Computed values

formula, symmetry, method, result
trigonal cesium thallium rhodium fluoride CsTlRhF6, No. 149, r²SCAN, V_zz(Rh) 0.198 ×10²¹ V/m²; rhodium electric field gradient (EFG) asymmetry parameter 0.00; V_zz(F) 14.5 ×10²¹ V/m²; fluorine electric field gradient (EFG) asymmetry parameter 0.37
tetragonal strontium titanium rhodium arsenide Sr2TiRh4As3, No. 115, r²SCAN, V_zz(Sr) 1.23 ×10²¹ V/m²; strontium electric field gradient (EFG) asymmetry parameter 0.60; magnitude of C_Q(Sr) 9.05 MHz; highest nuclear quadrupole resonance frequency of strontium 1.46 MHz; V_zz(Ti) 1.56 ×10²¹ V/m²; titanium electric field gradient (EFG) asymmetry parameter 0.00
orthorhombic Sc-Zr-Zn compound ScZrZn, No. 63, r²SCAN, V_zz(Sc) -0.62 ×10²¹ V/m²; scandium electric field gradient (EFG) asymmetry parameter 0.44; magnitude of C_Q(Sc) 3.29 MHz; highest nuclear quadrupole resonance frequency of scandium 0.692 MHz; V_zz(Zr) -2.91 ×10²¹ V/m²; zirconium electric field gradient (EFG) asymmetry parameter 0.00
hexagonal Sc-Rh-In compound Sc8RhIn3, No. 186, r²SCAN, V_zz(Rh) 3.35 ×10²¹ V/m²; rhodium electric field gradient (EFG) asymmetry parameter 0.00; V_zz(In) 5.20 ×10²¹ V/m²; indium electric field gradient (EFG) asymmetry parameter 0.49; magnitude of C_Q(In) 97.1 MHz; highest nuclear quadrupole resonance frequency of indium 15.9 MHz
orthorhombic Zr-Cr-Ru compound Zr2Cr3Ru, No. 63, r²SCAN, V_zz(Zr) 2.70 ×10²¹ V/m²; zirconium electric field gradient (EFG) asymmetry parameter 0.61; magnitude of C_Q(Zr) 11.5 MHz; highest nuclear quadrupole resonance frequency of zirconium 3.24 MHz; V_zz(Ru) 6.12 ×10²¹ V/m²; ruthenium electric field gradient (EFG) asymmetry parameter 0.57
orthorhombic iron indium zirconium selenide FeInZrSe3, No. 63, r²SCAN, V_zz(Fe) 3.24 ×10²¹ V/m²; iron electric field gradient (EFG) asymmetry parameter 0.16; V_zz(In) 1.69 ×10²¹ V/m²; indium electric field gradient (EFG) asymmetry parameter 0.44; magnitude of C_Q(In) 31.5 MHz; highest nuclear quadrupole resonance frequency of indium 5.17 MHz
tetragonal actinium iron thorium nitride AcFeTh2N5, No. 140, r²SCAN, V_zz(Fe) 8.87 ×10²¹ V/m²; iron electric field gradient (EFG) asymmetry parameter 0.07; V_zz(Ac) -15.0 ×10²¹ V/m²; actinium electric field gradient (EFG) asymmetry parameter 0.36; V_zz(Th) -29.7 ×10²¹ V/m²; thorium electric field gradient (EFG) asymmetry parameter 0.45
spinel magnesium thioaluminate, -, r²SCAN, V_zz(Mg) 0.00 ×10²¹ V/m²; V_zz(Al) -0.30 ×10²¹ V/m²; aluminum electric field gradient (EFG) asymmetry parameter 0.00; magnitude of C_Q(Al) 1.07 MHz; highest nuclear quadrupole resonance frequency of aluminum 0.321 MHz; V_zz(S) -1.65 ×10²¹ V/m²
monoclinic Rb2SbB3O8, No. 14, r²SCAN, V_zz(Sb) -14.1 ×10²¹ V/m²; antimony electric field gradient (EFG) asymmetry parameter 0.25; magnitude of C_Q(Sb) 185 MHz; highest nuclear quadrupole resonance frequency of antimony 54.9 MHz
monoclinic Rb3PO4·7H2O, No. 4, r²SCAN, V_zz(P) 0.66 ×10²¹ V/m²; phosphorus electric field gradient (EFG) asymmetry parameter 0.42
CsPaSe2, P21/m, r2SCAN+rVV10, V_zz(Cs) -17.9 ×10²¹ V/m²; cesium electric field gradient (EFG) asymmetry parameter 0.01; magnitude of C_Q(Cs) 1.49 MHz; highest nuclear quadrupole resonance frequency of cesium 0.319 MHz
monoclinic RhAsP, No. 14, r²SCAN, V_zz(Rh) 7.30 ×10²¹ V/m²; rhodium electric field gradient (EFG) asymmetry parameter 0.80; V_zz(As) -15.6 ×10²¹ V/m²; arsenic electric field gradient (EFG) asymmetry parameter 0.78; magnitude of C_Q(As) 117 MHz; highest nuclear quadrupole resonance frequency of arsenic 64.4 MHz